crystal, symmetry, case, method, remark, result
KCrS2 (potassium chromium disulfide), No. 160, "Ti on the Cr site, substituted fraction x = 1/7", r²SCAN, -, net spin magnetisation per cell 19 μB; largest local spin magnetic moment μ_spin 2.981 μB
thortveitite-type indium disilicate, -, "Ru on the In site, substituted fraction x = 1/6", vdW-DF, -, net spin magnetisation per cell 1 μB; largest local spin magnetic moment μ_spin 0.789 μB
Fe-Co compound Fe3Co5, No. 156, "Au on the Co site (site 1 of 5), 20% Au substitution", TASK, doubtful, net spin magnetisation per cell 16.48 μB
In5Ga3Se5S3, No. 156, "neutral S-on-Ga antisite (site 3 of 3), periodic cell with 48 atoms", r²SCAN+D3(BJ), -, net spin magnetisation per cell 1 μB; largest local spin magnetic moment μ_spin 0.228 μB
lead tin oxide (Pb3SnO6), No. 148, "In on the Pb site (site 1 of 2), 16.7% In substitution", GGA-PBEsol, "doubtful: the moment doesn't fit the electron count, so bands are partly filled on this k-mesh", net spin magnetisation per cell 0.591 μB; largest local spin magnetic moment μ_spin 0.065 μB
alpha-zinc orthovanadate, -, "Co on the vanadium site, substituted fraction x = 1/4", r²SCAN+rVV10, -, net spin magnetisation per cell 4 μB; largest local spin magnetic moment μ_spin 2.465 μB
MnO (manganese(II) oxide), No. 166, "neutral O vacancy, -3.6% biaxial strain in the (0001) plane, 28-atom supercell", GGA-PBEsol, -, net spin magnetisation per cell 0.000 μB; largest local spin magnetic moment μ_spin 3.926 μB
Ag6GeSO8, I41/amd, "Te substituting for Ag (5-fold site), 1 in 12", r²SCAN+D3(BJ)-ATM, -, net spin magnetisation per cell 1 μB; largest local spin magnetic moment μ_spin 0.181 μB